Calculated properties

* P63/mcm Zr5Si3(0001) on P63/mmc Nb2GaC(0001): r²SCAN+rVV10 work of separation 4.26 J/m², shortest distance across 2.68 Å, contact potential -0.68 eV